formula, case, method, remark, result
MoCl5 adsorbed on amorphous SiO2 with 4.1 OH per nm², "coverage 0.69 per nm², intact", r2SCAN+rVV10, "one small patch, and a learned potential made the glass; the surface is metastable, as it has a lower form", "surface preparation energy (distortion to the adsorption geometry) 0.33 eV; E_def(adsorbate) 0.52 eV; interaction energy (E_int) of the distorted fragments, adsorbate and surface -1.88 eV; non-local van der Waals contribution to the adsorption energy -0.32 eV; zero-point vibrational energy difference upon adsorption 0.02 eV; maximum harmonic frequency of the adsorbate 409 1/cm"
"SiH3 adsorbed on hydroxylated m-HfO2(-111), 2.3 terminal + 2.3 bridging OH nm⁻²", "coverage 0.76 per nm², intact", r2SCAN+rVV10, -, "surface preparation energy (distortion to the adsorption geometry) 2.40 eV; E_def(adsorbate) 0.50 eV; interaction energy (E_int) of the distorted fragments, adsorbate and surface -3.96 eV; non-local van der Waals contribution to the adsorption energy -0.23 eV; zero-point vibrational energy difference upon adsorption 0.17 eV; maximum harmonic frequency of the adsorbate 2071 1/cm"
C2H4 on a-Al2O3 with 7.2 F per nm², "coverage 0.90 per nm², intact", r2SCAN+rVV10, "one small patch, and a learned potential made the glass; the surface is metastable, as it has a lower form", "surface preparation energy (distortion to the adsorption geometry) 0.23 eV; E_def(adsorbate) 0.01 eV; interaction energy (E_int) of the distorted fragments, adsorbate and surface -1.00 eV; non-local van der Waals contribution to the adsorption energy -0.17 eV; zero-point vibrational energy difference upon adsorption 0.07 eV; maximum harmonic frequency of the adsorbate 3223 1/cm"
"atomic Cl adsorbed on bare TiN(111), ending in Ti", coverage 1.08 per nm², r2SCAN+rVV10, the slab's magnetism is unchecked; the slab's magnetism is probably much exaggerated, "surface preparation energy (distortion to the adsorption geometry) 0.03 eV; interaction energy (E_int) of the distorted fragments, adsorbate and surface -5.42 eV; non-local van der Waals contribution to the adsorption energy -0.16 eV; zero-point vibrational energy difference upon adsorption 0.04 eV; maximum harmonic frequency of the adsorbate 332 1/cm"
atomic N adsorbed on clean Si(100)-p(2×2) with buckled dimers, coverage 0.85 per nm², r2SCAN+rVV10, -, "surface preparation energy (distortion to the adsorption geometry) 0.93 eV; interaction energy (E_int) of the distorted fragments, adsorbate and surface -6.20 eV; non-local van der Waals contribution to the adsorption energy -0.07 eV; zero-point vibrational energy difference upon adsorption 0.10 eV; maximum harmonic frequency of the adsorbate 1107 1/cm"
EtNH2 adsorbed on bare anatase TiO2(101), "coverage 0.86 per nm², intact", r2SCAN+rVV10, -, "surface preparation energy (distortion to the adsorption geometry) 0.25 eV; E_def(adsorbate) 0.03 eV; interaction energy (E_int) of the distorted fragments, adsorbate and surface -1.80 eV; non-local van der Waals contribution to the adsorption energy -0.27 eV"